Simulation summary

According to r2SCAN meta-GGA, Sr23MgZr4O32 (Cm) (no spin) has a formation energy per atom of -3.1 eV atom⁻¹.

According to r2SCAN meta-GGA, Ta2NbC3 (P63/mmc, no. 194) has a formation energy per atom of -0.7 eV atom⁻¹.

According to vdW-DF3-opt2, In3Se4 (R-3m, no. 166) has a formation energy per atom of -0.5 eV atom⁻¹.

At the r2SCAN meta-GGA level, NiIrF6 (R-3) shows a formation energy per atom of -1.9 eV atom⁻¹.